monoclinic AsSe2 (No. 4), temperature: 600, bands: hse06, carriers: electrons, doping: 19 / AMSET without the carriers' screening of phonons (r²SCAN's bands fitted to HSE06's, with spin-orbit coupling) / rate at which polar phonons scatter electrons in the pure crystal at 600 K: 110.3 per ps / Seebeck coefficient with 10¹⁹ electrons per cm³ at 600 K by AMSET: -366 μV/K
rhombohedral BiSb3Te6 (No. 160), temperature: 600, bands: hse06, carriers: electrons, doping: 19 / AMSET without the carriers' screening of phonons (r²SCAN's bands fitted to HSE06's, with spin-orbit coupling) / rate at which polar phonons scatter electrons in the pure crystal at 600 K: 49.5 per ps / Seebeck coefficient with 10¹⁹ electrons per cm³ at 600 K by AMSET: -138 μV/K
Cu2MgSnTe4 (I-42m), temperature: 600, carriers: electrons, doping: 19 / DFT (r2SCAN) / rate at which polar phonons scatter electrons in the pure crystal at 600 K: 27.3 per ps / electrons' deformation potential: 3.4 eV / electronic permittivity, as AMSET was given it: 11.9